Calculated properties

r2SCAN run on Mg14ZnAl(10-10) (No. 187) finished: surface energy σ = 0.69 J/m2
r2SCAN run on Ba2Rh2Sn(114) (No. 71) finished: surface energy σ = 0.58 J/m2
PBEsol run on Hf4TaN4(001) (No. 87) finished: surface energy σ = 1.85 J/m2
r2SCAN run on Ba2Cu2Cd2S5(10-1) (No. 12) finished: surface energy σ = 0.39 J/m2
r2SCAN run on La12Ga20O47S(001) (No. 1) finished: surface energy σ = 1.21 J/m2
r2SCAN run on Hf3Si (P42/n), (120) surface finished: surface energy σ = 2.06 J/m2
r2SCAN run on BaReN3(010) (No. 15) finished: surface energy σ = 0.52 J/m2
r2SCAN run on Hf5Ga3(21-32) (No. 193) finished: surface energy σ = 2.09 J/m2
r2SCAN run on columbite-type ZrTi2O6(311) finished: surface energy σ = 1.17 J/m2
r2SCAN run on Ta2Au(210) (No. 136) finished: surface energy σ = 2.45 J/m2
r2SCAN+rVV10 run on Ca2LaGeN (P4/mmm), (001) surface finished: surface energy σ = 1.06 J/m2
r2SCAN run on FeB-type HfSi (Pnma), (211) surface finished: surface energy σ = 1.86 J/m2
r2SCAN run on Ga16Ge7CS8 (I-4), (101) surface (remark: may be polar) finished: surface energy σ = 0.78 J/m2
r2SCAN run on NiVTe2(01-11) (No. 164) finished: surface energy σ = 0.46 J/m2
r2SCAN+rVV10 run on Pb2CdTeO6(100) (No. 15) finished: surface energy σ = 0.88 J/m2
r2SCAN+rVV10 run on ScNbRu2 (Fm-3m), (111) surface finished: surface energy σ = 3.02 J/m2